Task: estimate the result of a mean-field microkinetic model on r2SCAN+rVV10//rev-vdW-DF2 (worse than guessing on published processes) for thermal ALD of Ni on Ni(111) from Ni(tmeda)Cl2, then O2, then H2 (doses: 10 Pa for 2 s then 100 Pa for 10 s then 100 Pa for 10 s, with 5 s purges, tmeda: tetramethylethylenediamine) (remark: this model missed its lab check; the model has no sink for the precursor's carbon, so any that stays limits growth; the precursor may be bound too weakly, as this method favours another spin; self-limited growth).
Answer: net Ni atom uptake per ALD cycle at 200 °C 2.2 atoms/nm², net Ni atom uptake per ALD cycle at 300 °C 3.0 atoms/nm² and net Ni atom uptake per ALD cycle at 400 °C 3.0 atoms/nm²

Q: What does optB86b-vdW on r2SCAN geometries give for the Au_Mo defect in MoP [P-6m2] (chemical-potential range limited by precipitation of the pure elements or by vacancies forming spontaneously, without other compounds as competing phases) (remark: not checked against measurements)?
A: The heat of solution of bulk gold at the Mo-rich limit is 3.51 eV and the heat of solution of bulk gold at the P-rich limit is 2.14 eV.

Task: estimate the r²SCAN result for an additional atom of gold in TiSi [Pnma] (on a Si site, having kicked out the Si atom).
Answer: partial charge on gold from Bader analysis -1.85 e, Au site moment, m(Au) 0 μ_B, V_rel 25.4 Å^3, nearest Au–Si separation 2.30 angstrom and nearest Au–Ti separation 2.66 angstrom

Q: What does r²SCAN give for interstitial H in amorphous In-W oxide (In:W = 14:1) (charge -1, with H bonded to In at 1.85 Å, In at 2.03 Å, and 2.38 Å from the nearest O) (remark: a learned potential made the glass; this method's wavenumbers just missed their lab check)?
A: The maximum harmonic vibrational wavenumber of H is 1492 cm-1 and the net atomic charge of H from Bader analysis is -0.45 e.